Calculated properties

r2SCAN+rVV10 with HSE06 band edges predicts that an AlInP2(100) [zincblende (110)]/Ca3AsN(001) heterostructure, coincidence cell 2 has a valence offset (film less substrate) of 0.229 eV and a conduction offset (film less substrate) of 0.785 eV. r2SCAN+rVV10 with HSE06 band edges gives P2/c ZnWO4(010) on Pmc21 AlGaN2(010) [wurtzite (10-10)] a valence offset (film less substrate) of -1.82 eV and a conduction offset (film less substrate) of -1.86 eV. r2SCAN+rVV10 with HSE06 band edges gives a platinum dioxide (100)/tin dioxide (110) heterostructure, coincidence cell 3 a valence offset (film less substrate) of 0.968 eV and a conduction offset (film less substrate) of 0.228 eV. r2SCAN+rVV10 with HSE06 band edges predicts that a Ca3GeO(110)/strontium yttrium oxide (100) heterostructure has a valence offset (film less substrate) of 4.35 eV and a conduction offset (film less substrate) of -0.343 eV. r2SCAN+rVV10 with HSE06 band edges gives a bismuth oxyfluoride (001)/platinum diphosphide (100) heterostructure a valence offset (film less substrate) of -2.45 eV and a conduction offset (film less substrate) of -0.00276 eV. r2SCAN+rVV10 with HSE06 band edges predicts that a cesium hexachlorostannate (111)/cubic germanium telluride (111) heterostructure has a valence offset (film less substrate) of -3.57 eV and a conduction offset (film less substrate) of 0.0678 eV. r2SCAN+rVV10 with HSE06 band edges predicts that an erbium oxyselenide (0001)/copper gallium sulfide (101) heterostructure (remark: 4f levels left out) has a valence offset (film less substrate) of 0.261 eV and a conduction offset (film less substrate) of 1.05 eV. r2SCAN+rVV10 with HSE06 band edges gives a DyNiSb(110)/germanium selenide (001) heterostructure (remark: 4f levels left out) a valence offset (film less substrate) of -0.0905 eV and a conduction offset (film less substrate) of -0.990 eV.